DFT results

| compound | system | theory | remark | result |
|---|---|---|---|---|
| non-crystalline In-Zn oxide of metal composition In:Zn = 1:5 | Zn atom (bonded to 4 O; 3.77 Å from the defect) at interstitial H (charge -1; as H on metal; nearest metals Zn at 1.6 Å, Zn at 1.6 Å, Zn at 2.6 Å, Zn at 2.7 Å and Zn at 2.9 Å) | LAK on r2SCAN geometries | such values missed their lab check; a learned potential made the glass; the structure isn't a minimum in HSE06; usually not the lowest form at this charge; includes a lasting rearrangement of the glass | quadrupole coupling C_Q of ⁶⁷Zn 35.2 MHz |
| amorphous Ga-Zn oxide (Ga:Zn = 1:2) | Zn atom (bonded to 4 O; 2.60 Å from the defect) at interstitial H (charge -1; as a hydroxyl; nearest metals Ga at 2.3 Å, Zn at 2.4 Å, Zn at 2.6 Å, Zn at 2.7 Å and Zn at 3.0 Å) | r2SCAN meta-GGA | such values missed their lab check; a learned potential made the glass; metals trap two of the electrons, and in HSE06 such forms are almost never as stable as charge +1; includes a lasting rearrangement of the glass | quadrupole coupling C_Q of ⁶⁷Zn -26.8 MHz; field-gradient asymmetry η 0.38 |
| non-crystalline Ga-Zn oxide of metal composition Ga:Zn = 2:1 | Zn atom (bonded to 5 O; 2.70 Å from the defect) at interstitial H (charge -1; as a hydroxyl; nearest metals Ga at 2.3 Å, Zn at 2.4 Å, Ga at 2.5 Å, Ga at 2.5 Å and Zn at 2.7 Å) | r2SCAN meta-GGA | such values missed their lab check; a learned potential made the glass; metals trap two of the electrons; includes a lasting rearrangement of the glass | quadrupole coupling C_Q of ⁶⁷Zn 33.8 MHz; field-gradient asymmetry η 0.38 |
| non-crystalline In–Ga–Zn oxide with [In]:[Ga]:[Zn] = 5:1:6 | Zn atom (bonded to 3 O; to 4 O without the defect; 1.95 Å from the defect) at an O vacancy (charge 0; the missing O was bonded to 1 In and 3 Zn; nearest metals In at 1.8 Å, Zn at 1.9 Å, Zn at 2.1 Å, Zn at 2.7 Å and Zn at 3.7 Å) | HSE06 on r2SCAN geometries | such values missed their lab check; a learned potential made the glass | quadrupole coupling C_Q of ⁶⁷Zn 24.4 MHz |
| amorphous Ga-Zn oxide (Ga:Zn = 1:5) | Zn atom (bonded to 4 O; 2.74 Å from the defect) at interstitial H (charge -1; as a hydroxyl; nearest metals Zn at 2.3 Å, Zn at 2.4 Å, Zn at 2.5 Å, Ga at 2.5 Å and Zn at 2.7 Å) | LAK on r2SCAN geometries | such values missed their lab check; a learned potential made the glass; metals trap two of the electrons, and in HSE06 such forms are almost never as stable as charge +1; includes a lasting rearrangement of the glass | quadrupole coupling C_Q of ⁶⁷Zn 16.5 MHz |
| non-crystalline In–Ga–Zn oxide with [In]:[Ga]:[Zn] = 1:3:6 | Zn atom (bonded to 4 O; 3.91 Å from the defect) at an O vacancy holding two H (charge 0; as two H on metals; the missing O was bonded to 2 Ga and 1 Zn; nearest metals Ga at 1.8 Å, Ga at 1.9 Å, Zn at 2.5 Å, Ga at 2.6 Å and Zn at 3.2 Å) | HSE06 on r2SCAN geometries | such values missed their lab check; a learned potential made the glass | quadrupole coupling C_Q of ⁶⁷Zn -24.4 MHz |
| non-crystalline In–Ga–Zn oxide with [In]:[Ga]:[Zn] = 2:1:3 | Zn atom (bonded to 4 O at 1.99 to 2.10 Å), defect-free, quenched sample 6 | LAK on r2SCAN geometries | such values missed their lab check; a learned potential made the glass | quadrupole coupling C_Q of ⁶⁷Zn -21.8 MHz |
| non-crystalline Ga-Zn oxide of metal composition Ga:Zn = 1:1 | Zn atom (bonded to 4 O; 3.98 Å from the defect) at interstitial H (charge -1; as H on metal; nearest metals Zn at 1.7 Å, Zn at 1.7 Å, Zn at 2.8 Å, Zn at 3.1 Å and Ga at 3.2 Å) | LAK on r2SCAN geometries | such values missed their lab check; a learned potential made the glass; usually not the lowest form at this charge; the sign means little, as η is near 1 | quadrupole coupling C_Q of ⁶⁷Zn 18.2 MHz |